Simulation summary

At the OFR2 level, alpha-Sr$_2$VO$_4$ [I4/mmm, no. 139] (biaxially strained by -0.5% in the (100) plane) shows a magnetic moment of 0.13 μB per atom. At the DFT (PBEsol) level, the Fe-Pd-Mn compound Fe$_2$PdMn$_6$ [C2/m, no. 12] (biaxially strained by +0.8% in the (001) plane) (remark: not the ground state; doubtful) shows a magnetic moment of 0.18 μB per atom.